First-principles data

Calculations on rock-salt PbSe (Fm-3m) (-1.2% biaxial strain in the (110) plane) with GGA-PBEsol yield a lowest zone-center optical phonon frequency (negative if imaginary) of 50.82 cm⁻¹.
Calculations on tetragonal ordered Sc₀.₅In₀.₅N (P4̄m2, #115) (+0.75% axial strain in the [001] direction) with GGA-PBEsol yield an elastic strain energy of 0.157 meV per atom and a uniaxial stress (+ tensile, − compressive) of 0.535 GPa.